Computed values

tetragonal LaVO4 (I41/amd), Sr substituting for La, 1 in 6
functional: mBEEF
remark: doubtful: it includes the strain energy of another functional's geometry
substitution energy: 4.56 eV

zircon (ZrSiO4), substitutional C impurity at the O site (CO), site fraction 1/24
functional: TM
remark: doubtful: it includes the strain energy of another functional's geometry
substitution energy: 8.51 eV

Ta3WMo2(101) slab (P4/mmm), t_film = 6.1 Å
functional: EAM (force field)
surface energy: 2.56 J/m2

rock-salt TiC (Fm-3m), substitutional S impurity at the C site (SC), site fraction 1/27
functional: r²SCAN+D3(BJ)-ATM
density of states within about 0.4 eV of the Fermi level: 0.170 states/eV per atom

Ti2TaRh3 (P4/mmm)
functional: MACE-MPA-0 (machine-learned potential)
lowest optical phonon at the zone centre (negative if imaginary): 60.33 cm⁻¹

Ba3As2P (P-62m), neutral Ba vacancy (VBa) (site 1 of 2), calculated in a cell of 36 atoms
functional: hybrid DFT (HSE06)
calculated gap between filled and empty levels: 0.366 eV
net spin moment of the cell: 2 μB
largest spin moment on one atom: 0.191 μB

YRuRhSn (F-43m), (110) surface, 4.6 Å film
functional: DFT (LDA)
remark: doubtful: it includes the strain energy of another functional's geometry
surface energy: 1.59 J/m2

CoPt3 (Pmmm)
functional: PET-OMat-S (machine-learned potential)
bulk modulus: 213 GPa

Sr2Cu (Pnma), La substituting for Sr (site 1 of 2), 1 in 16
functional: DFT-PBEsol
density of states within about 0.4 eV of the Fermi level: 0.914 states/eV per atom

LaNiAl (P21/c)
functional: MS-B86bl
density of states within about 0.4 eV of the Fermi level: 0.569 states/eV per atom

CsCuF3 (I4/mcm), neutral Cu vacancy (VCu), calculated in a cell of 30 atoms
functional: r²SCAN+SOC
density of states within about 0.4 eV of the Fermi level: 0.299 states/eV per atom

HfAs(001) slab (Cmcm), t_film = 10.9 Å
functional: r²SCAN+SOC
density of states within about 0.2 eV of the Fermi level: 0.448 states/eV per atom

La2Pd4InGe3 (P-4m2), neutral O interstitial, 30-atom cell, from the pure elements
functional: hybrid DFT (HSE06)
remark: doubtful: it includes the strain energy of another functional's geometry
formation energy: -2.34 eV

MgZrRuRh (P4mm), substitutional Cu impurity at the Mg site (CuMg), site fraction 1/8
functional: DFT-PBEsol
substitution energy: 1.16 eV

TaW5Mo (Fmm2)
functional: r²SCAN+SOC
remark: doubtful: it includes the strain energy of another functional's geometry
formation energy: -0.03 eV/atom

Mn3Fe4Pd3Ni4 (P4mm), substitutional Cu impurity at the Ni site (CuNi) (site 4 of 4), Cu doping level: 12.5%
functional: DFT-PBEsol
lattice constant a: 2.658 Å
lattice constant c: 24.39 Å
mean distance from the doped site to its 12 nearest neighbours: 2.552 Å
change in volume per atom: 0.317 %

V3Co (Pm-3n), substitutional Pd impurity at the Co site (Pd_Co), site fraction 1/8
functional: hybrid DFT (HSE06)
substitution energy: -0.33 eV

PbCdSn2Se4 (P-1), neutral Cu interstitial (Cu_i), 32-atom host supercell, chemical potentials taken from the elemental phases
functional: hybrid DFT (HSE06)
remark: doubtful: it includes the strain energy of another functional's geometry
formation energy: 1.17 eV

CdZnGeO4 (Cm), neutral F interstitial (F_i), calculated in a cell of 28 atoms
functional: GAM
calculated widest gap near the Fermi level: 1.277 eV
calculated gap between filled and empty levels: 0.000 eV

MgCd2HgTe4 (P3m1), neutral Mg vacancy (VMg), 32-atom host supercell, chemical potentials taken from the elemental phases
functional: DFT-PBEsol
formation energy: 3.37 eV

Hf2ZrTiSe8 (P2/m)
functional: HISS+SOC
calculated band gap: 0.85 eV

In4Se3S (P63mc), substitutional As impurity at the Se site (AsSe) (site 3 of 3), site fraction 1/18
functional: B3LYP
calculated widest gap near the Fermi level: 0.644 eV
calculated gap between filled and empty levels: 0.382 eV
largest spin moment on one atom: 0.257 μB

Mg2Pb2Se3Te (P1), neutral Pb vacancy (VPb) (next to 4 Se and 2 Te), 32-atom host supercell, chemical potentials taken from the elemental phases
functional: PET-OMat-S (machine-learned potential)
formation energy: 1.69 eV

Co4Si3Ge (Cm)
functional: PET-OMat-S (machine-learned potential)
shear modulus (Hill average): 95.29 GPa
Young's modulus (Hill average): 241.2 GPa
highest zone-centre vibration of the computed cell: 454.6 cm⁻¹
energy of mixing from CoGe and CoSi in the C2/m structure: 4.888 meV/atom
Poisson's ratio (Hill average): 0.266
longitudinal speed of sound in a polycrystal: 6.719 km/s